Formula	Symmetry	Case	Method	Remark	Result	measured
diamond cubic elemental silicon(001) surface	Fd-3m, cubic	H-terminated 5.5 Å slab	PBE	-	valence band maximum below the vacuum level 5.40 eV	-
beta-trisilicon tetranitride	-	neutral lithium interstitial defect, 28-atom supercell, N-rich conditions	PBE	-	E_form 2.22 eV	-
Ge2Sc2Se5	P-3m1, trigonal	atomically thin sheet, 2-layer slab	LDA	-	electron affinity 5.22 eV	-
TaNbC2(11-20) surface	P-6m2, hexagonal	thickness t = 4.6 Å	PBEsol	doubtful: it includes the strain energy of another functional's geometry	surface energy per unit area 2.89 J m-2	-
Zn5S2Se2Te(100) surface	Imm2, orthorhombic	thickness t = 4.0 Å	PBE	-	valence band maximum below the vacuum level 5.07 eV	-
TiCoNi2Si2	Pmc21, orthorhombic	neutral silicon-site vacancy (next to 1 Co, 4 Ni and 4 Ti), 24-atom supercell, referenced to the pure elements	PBE	doubtful: it includes the strain energy of another functional's geometry	E_form 1.70 eV	-
wurtzite zinc monoxide	P63mc, hexagonal	-	vdW-DF-cx	doubtful: it includes the strain energy of another functional's geometry	formation energy per atom -1.53 eV/atom	formation enthalpy = -348 kJ/mol (298 K)
TiFe	-	slab cut parallel to the (110) plane, roughly 8 Å in thickness, outermost Fe sites occupied by Co	PBEsol	-	DOS within ~0.2 eV of EF 0.534 states/eV per atom	-
InGa3O6	Cm	neutral O vacancy (site 2 of 6), 30-atom cell, from the pure elements	MACE-MPA-0 (machine-learned potential)	-	E_form 4.46 eV	-
V3B4(100) surface	Immm, orthorhombic	thickness t = 4.4 Å	PBEsol	-	surface energy per unit area 4.16 J m-2	-
CdZnO2	Pmn21, orthorhombic	neutral copper interstitial defect, 32-atom supercell, referenced to the pure elements	PBE	doubtful: it includes the strain energy of another functional's geometry	E_form 2.39 eV	-
HfTiNbN3(110) surface	I4mm, tetragonal	thickness t = 8.7 Å	PBE	-	DOS within ~0.2 eV of EF 0.407 states/eV per atom	-